Computed values

Compound & Symmetry & Case & Functional & Remark & Change in the work function from the clean surface's [eV] \\
\hline
W & Im-3m & adsorbed atomic C on the (110) surface, unreconstructed, with the step along [1-11], on the vicinal (5 4 -1) surface with terraces 11.6 Å wide, one C per 8.2 Å of step, with C at the step, bonded to 1 W of the step's edge, 1 W of the terrace and 2 W of the step's foot & PBEsol & converged only to about 0.04 eV & 0.06 \\